DFT results

According to r2SCAN, tetragonal Sc<sub>2</sub>Pt<sub>9</sub>Sb (#123) has a number of electrons in occupied 3d states per Sc atom of 1.8, a band center ε_3d − E<sub>F</sub> of occupied Sc states of -3.28 eV, a number of electrons in occupied 5d states per Pt atom of 9.0, a band center ε_5d − E<sub>F</sub> of occupied Pt states of -3.48 eV, a number of electrons in occupied 5s states per Sb atom of 1.7 and a band center ε_5s − E<sub>F</sub> of occupied Sb states of -10.32 eV.
According to r²SCAN+rVV10, monoclinic Cs<sub>6</sub>HI<sub>2</sub>Cl<sub>3</sub> (#12) has a number of electrons in occupied 5p states per Cs atom of 6.0, a DOS-weighted average of E − E<sub>VBM</sub> over occupied Cs 5p states of -8.16 eV, a number of electrons in occupied 1s states per H atom of 1.6, a DOS-weighted average of E − E<sub>VBM</sub> over occupied H 1s states of -0.07 eV, a number of electrons in occupied 5p states per I atom of 5.7 and a DOS-weighted average of E − E<sub>VBM</sub> over occupied I 5p states of -1.67 eV.
According to r2SCAN, monoclinic MnTi<sub>2</sub>Te<sub>4</sub> (#12) has a volume magnetization μ<sub>0M</sub> of 0.19 T and a spin polarisation at the Fermi level of -55 %.
At the r2SCAN level, tetragonal Ca<sub>2</sub>Zn<sub>4</sub>GaGe<sub>3</sub> (#115) shows a heat of formation of -0.40 eV atom⁻¹.
At the r2SCAN level, cubic Ru<sub>2</sub>FeSi (#225) shows a volume-normalized absorption cross section of a small nanosphere in water (400–700 nm) of 8.3 μm²/μm³ and a volume-normalized absorption cross section of a small nanosphere in water (700–1350 nm) of 4.5 μm²/μm³.
According to r2SCAN, tetragonal ScMgNb (#129) has a number of electrons in occupied 3d states per Sc atom of 1.9, a band center ε_3d − E<sub>F</sub> of occupied Sc states of -1.20 eV, a number of electrons in occupied 4d states per Nb atom of 4.4 and a band center ε_4d − E<sub>F</sub> of occupied Nb states of -1.60 eV.
According to r2SCAN, cubic Li<sub>4</sub>ScF<sub>7</sub> (#216) has a heat of formation of -3.52 eV atom⁻¹.
According to HSE06, monoclinic BaHfWN<sub>4</sub> (#11) has a calculated E<sub>g</sub>^dir of 3.05 eV, a calculated band gap including spin-orbit coupling of 3.04 eV and a calculated min. direct gap (incl. SOC) of 3.05 eV.